First-principles data

Formula  Case  Method  Result
gaseous LaCl2(OtBu)⁺  doublet, cation of: (tert-butoxo)dichlorolanthanum  ωB97X-D3(BJ)  center-to-ligand La-Cl separation 2.530 angstrom; La–O interatomic distance 2.395 angstrom; θ_Cl-La-Cl 112 degrees; minimum Cl-La-O angle 95 degrees; max. bond angle Cl-La-O 100 degrees
gaseous LaCl3(NMe3)  name: trichloro(trimethylamine)lanthanum  ωB97X-D3(BJ)  center-to-ligand La-Cl separation 2.630 angstrom; La–N interatomic distance 2.549 angstrom; θ_Cl-La-Cl 120 degrees; Cl-La-N bond angle 93 degrees